Q: What does HSE06 ΔSCF on r2SCAN+rVV10 geometries give for a surface O atom (bonded to H, and to S of the adsorbate; accepting an H bond from O, donating an H bond to O; 0.5 Å above the adsorbate-free surface's top heavy atom) beside reacted atomic S (turned into HOS (with OH from the slab, on Si)) on hydroxylated α-cristobalite SiO2(101) (single silanols, 4.9 OH/nm²) (adsorbed at an areal density of 0.61/nm²) (remark: its lab check passed, but had no case like this; other products may be lower)?
A: The O 1s XPS binding energy referred to the vacuum level of the surface before adsorption and calibrated to a single measured peak is 538.63 eV and the XPS chemical shift of O 1s from the substrate component is 0.68 eV.

Task: estimate the r2SCAN ΔSCF result for a complex of a H interstitial defect and Li at the Zn position in GaInO4Zn [P2/m, #10] (Ga and Zn ordered in rows, charge 0, atom: Li with 1 H at 1.82 Å and 5 O at 1.89 to 2.19 Å, part of the defect) (remark: such values missed their lab check, which had only other elements).
Answer: Li 1s core-level binding energy shift relative to substitutional Li on the Zn site in charge state -1 0.77 eV, initial-state term of ΔEB(Li 1s) (reference: Li on the Zn site, defect charge -1) 0.83 eV and core-hole screening contribution to the Li 1s binding-energy shift with respect to substitutional Li_Zn with charge -1 -0.06 eV

Task: estimate the rev-vdW-DF2 result for the reaction HCl* → Cl* + H* on Si-terminated CoSi2(111) precovered with 2.0 Co(Cp) per nm² (supercell area of 1.49 nm²) (remark: not checked against measurements).
Answer: reaction energy with each species adsorbed separately -1.02 eV

Task: estimate the r2SCAN+rVV10//rev-vdW-DF2 result for the SiH3CH3* → SiH2CH3* + H* step on ruthenium/silicon-terminated CsCl-type RuSi(110) (remark: not checked against measurements).
Answer: reaction energy with each species adsorbed separately 0.06 eV

Task: estimate the HSE06 hybrid DFT result for a near-interface interstitial H atom in the pseudomorphic Al0.25Ga0.75N-on-GaN(0001) stack (2.5 Å into the Al0.25Ga0.75N from interface 1, the Ga face, (0001), of GaN against Al0.25Ga0.75N, bonded to 1 N at charge +1, bonded to 3 Ga at charge -1) (remark: one site in one model; this method missed its lab check).
Answer: E(+1/-1) − EV, with EV of GaN 2.74 eV, (+1/-1) charge transition level below the CBM of GaN 0.47 eV, E(+1/-1) − EV, with EV of Al0.25Ga0.75N 2.93 eV and (+1/-1) charge transition level below the CBM of Al0.25Ga0.75N 0.78 eV

Q: What does r2SCAN-D4/SMD//B3LYP-D4 give for the aqueous cleavage of the B-N bond of B(OH)2-NHB(NH2)2 (a cluster model of boron nitride) by HF2⁻ (3 added explicit waters, c(etchant) = 1 mol/L, along the associative path) (remark: this method missed its lab check)?
A: The Gibbs free energy barrier at 25 °C (largest rise from the reactants or any preceding minimum) is 51.4 kJ/mol and the log10 of the reaction rate per bond in 1/s from the Eyring equation at 25 °C with 1 M etchant is 3.8.

Task: estimate the rev-vdW-DF2 result for SiCl2I2 adsorbate on TaSi2(10-12), Si-terminated (remark: this method missed its lab check on binding energies).
Answer: harmonic-oscillator adsorption free energy at 10 Pa, 200 °C 0.73 eV, harmonic-oscillator adsorption free energy at 10 Pa, 300 °C 0.99 eV and harmonic-oscillator adsorption free energy at 10 Pa, 400 °C 1.25 eV

Q: What does ωB97X-D3(BJ) give for the activated complex through which SiH2Cl2 oxidatively adds to RhCl(CO) in the gas phase to yield Rh(SiH2Cl)Cl2(CO) (elementary reaction 2 of 2 in the spin-singlet route)?
A: The imaginary frequency magnitude is 135 cm^-1, the Rh–Cl bond length (additional bond between the reactants) is 2.57 angstrom, the Mayer bond order (MBO) of the additional Rh–Cl bond linking the reactants is 0.31 and the net charge of the first reactant fragment from Hirshfeld population analysis is 0.02 e.

Task: estimate the r2SCAN meta-GGA result for an interstitial Ga in organosilicate glass (SiCOH), CH3/Si = 1/3 (q = +1, average of the lowest-energy sites of the cells) (remark: this method missed its lab check; the glass is a bond-switching model).
Answer: NN distance around Ga 2.28 angstrom

Task: estimate the r2SCAN meta-GGA result for the antipolar Pbca phase of HfO2 with La and Ta substituted on 12.5% and 12.5% of the cation sites, respectively (fully relaxed, single Hf24La4Ta4O64 SQS) (remark: not checked against measurements).
Answer: computed band-gap energy (counting any defect levels) 3.69 eV

Task: estimate the r2SCAN meta-GGA result for an O atom (bonded to 2 In, 1 Ga and 1 Zn; 2.53 Å from the defect) at interstitial H (charge -1; as H on metal; nearest metals Ga at 1.8 Å, In at 2.1 Å, Zn at 2.6 Å, Zn at 2.7 Å and In at 3.0 Å) in amorphous indium gallium zinc oxide with an atomic ratio of In:Ga:Zn = 2:1:1 (remark: not checked against measurements; a learned potential made the glass; usually not the lowest form at this charge; without the cell's charged background, about 0.2 eV higher per unit of positive charge; with the core hole its sign may differ).
Answer: initial-state oxygen 1s core-electron binding energy minus its mean value in the film without defects 0.24 eV and defect-induced initial-state shift in the O 1s binding energy of the same atom -0.15 eV

Task: estimate the transition-state theory on rev-vdW-DF2//r2SCAN+rVV10 result for WCl5 adsorbed on pristine TiN(100) (surface cell area 1.16 nm²) (remark: not checked against measurements).
Answer: Arrhenius activation energy Ea,des for desorption of the intact molecule, T = 250 °C 5.06 eV, log10 of the rate coefficient for molecular desorption in s⁻¹ at 150 °C -40.9, log10 of the rate coefficient for molecular desorption in s⁻¹ at 250 °C -29.3, log10 of the rate coefficient for molecular desorption in s⁻¹ at 350 °C -21.5 and log10 of the rate coefficient for molecular desorption in s⁻¹ at 450 °C -15.9

Task: estimate the r2SCAN+rVV10//rev-vdW-DF2 result for the reaction SiH3CH2CHCH2* → CH2CHCH2* + SiH3* on Ni-terminated δ-Ni2Si(100) (axes b < a < c) (remark: the same calculation in rev-vdW-DF2 missed its lab check; the barrier may be too low, as DFT didn't follow the whole path; it probably has a faster way to split).
Answer: activation energy (Ea) relative to the adsorbed reactant state 1.18 eV and apparent activation barrier, referenced to the gas-phase reactant -2.00 eV

Q: What does ωB97X-D3(BJ) give for gaseous ScBr2(NH2) (name: amidodibromoscandium)?
A: The net atomic charge of scandium in the Hirshfeld scheme is 0.66 e, the per-atom Br Hirshfeld charge is -0.24 e and the Hirshfeld charge on the NH2 ligand is -0.17 e.

Q: What does r2SCAN meta-GGA give for substitutional Au on the Ir site at the (111) intrinsic stacking fault in Ir [Fm-3m, #225] (remark: not checked against measurements)?
A: The ΔE_seg (site adjacent to the fault plane, nearest position, negative = segregation favored) is -0.169 eV.

Task: estimate the RPBE//r2SCAN+rVV10 result for the reaction Hf(NMe2)4 → Hf(NMe2)3* + NMe2* (Hf(NMe2)4 = tetrakis(dimethylamido)hafnium) on clean (110) facet of W (surface cell area 1.13 nm²) (remark: r2SCAN+rVV10 missed its lab check on barriers; a higher saddle may lie on the way).
Answer: energy barrier with respect to the adsorbed state 0.45 eV and transition-state level, with the zero of energy at the separated reactants 0.25 eV

Task: estimate the r2SCAN+rVV10//rev-vdW-DF2 result for the cobalt (0001) surface with adsorbed SiH (supercell area of 0.85 nm²) (remark: not checked against measurements; its magnetic state may differ from rev-vdW-DF2's).
Answer: average formation energy per adsorbate at a coverage of 9.4 nm⁻², relative to gas-phase SiH4 and H2 -1.19 eV, average formation energy per adsorbate at a coverage of 11.8 nm⁻², relative to gas-phase SiH4 and H2 -0.99 eV, average formation energy per adsorbate at a coverage of 14.1 nm⁻², relative to gas-phase SiH4 and H2 -0.91 eV, average formation energy per adsorbate at a coverage of 15.3 nm⁻², relative to gas-phase SiH4 and H2 -0.76 eV and average formation energy per adsorbate at a coverage of 18.8 nm⁻², relative to gas-phase SiH4 and H2 -0.22 eV

Q: What does r2SCAN+rVV10 give for an inhibitor layer of hexamethyldisilazane (bound by SiMe3(NHSiMe3) + H* → SiC3H9* + SiC3H11N) on a-HfO2 (6.7 OH/nm²) (surface cell area 1.19 nm²) (remark: this method missed its lab check on layers' densities and losses; one patch of a glass that a learned potential made; this layer may not form)?
A: The θ_sat, until sites run out or further molecules gain over 0.5 eV less than the first is 2.5 molecules per nm².

Task: estimate the PBE0-D3(BJ) result for gaseous MgCp(OtBu).
Answer: min. d(Mg-C) (central atom–ligand) 2.300 angstrom, longest Mg–C distance from central atom to ligand 2.304 angstrom, coordination bond length Mg-O, central atom to ligand 1.766 angstrom, IAO partial charge of the central Mg atom 1.76 e and atoms-in-molecules (AIM) charge of the central Mg atom 1.73 e

Q: What does ωB97M(2) with measured sublimation enthalpies give for the reaction Ru(tmm)(CO)3(g) + 2 N2H4(g) → Ru(s) + 2 C2H4(g) + 3 CO(g) + 3 H2(g) + 2 N2(g) (tmm: trimethylenemethane) (remark: the same calculation in ωB97M-V missed its lab check)?
A: The 298 K reaction enthalpy is 0.25 eV.

Q: What does r2SCAN+rVV10 give for a shorted capacitor of tetragonal (P4mm) KNbO3 (001) between Ag(001) electrodes (16 cation planes thick, ending in NbO2 below and KO above, fcc Ag strained to fit the film, abrupt single-domain model, polarized toward the top interface, reached by spontaneous reversal from the opposite polarity, planes counted from the interface that the polarization points away from) (remark: not checked against measurements)?
A: The mean cation Bader charge q_Bader in cation plane 13 is 2.83 e, the mean cation Bader charge q_Bader in cation plane 14 is 0.84 e, the mean cation Bader charge q_Bader in cation plane 15 is 2.81 e and the mean cation Bader charge q_Bader in cation plane 16 is 0.82 e.

Q: What does HSE06 hybrid DFT give for V_Si near the interface of a pseudomorphic Si0.5Ge0.5 epilayer on Si(001) (2.0 Å on the Si side of interface 1, site bonded to 4 Si atoms) (remark: one site in one model; one charge is only metastable; a nearby site is lower; a lower state of another sort isn't counted; this method missed its lab check)?
A: The ε_vert(+2→+1) − E_VBM(Si0.5Ge0.5) is -0.31 eV, the Franck-Condon shift in the final state of the +2 → +1 charge transition is 0.11 eV and the ΔQ (+2/+1) is 3.1 amu^½ Å.

Task: estimate the PBEsol (partly with r2SCAN force constants) + T-matrix and Boltzmann transport result for Re at the Al position in wurtzite AlN [P63mc, #186] (charge state 0, 1×10²⁰ defects per cm³) (remark: the same calculation in r2SCAN missed its lab check).
Answer: phonon thermal conductivity normal to the c-axis at 300 K 89.3 W m-1 K-1 and κL ∥ c at 300 K 93.9 W m-1 K-1

Task: estimate the RPBE result for a single rhodium atom adsorbed on the aluminum-terminated (111) face of RhAl in the CsCl structure (bulk-terminated, minimum-surface-energy termination) (remark: not checked against measurements; this ideal face wouldn't be stable in equilibrium).
Answer: effective energy of formation at 300 °C with respect to the bulk stoichiometric crystal 0.13 eV